Calculated properties

rev-vdW-DF2 run on an adlayer of CH3O on Al-terminated NiAl(100), 1.0 nm² cell (remark: not checked against measurements; the surface itself rearranges; at best metastable in rev-vdW-DF2; may be far too high, as forms that rebuild the surface were set aside) finished: integral formation energy per adsorbate at 13.1 nm⁻² coverage, vs. CH4(g), H2O(g) and H2(g) = 0.32 eV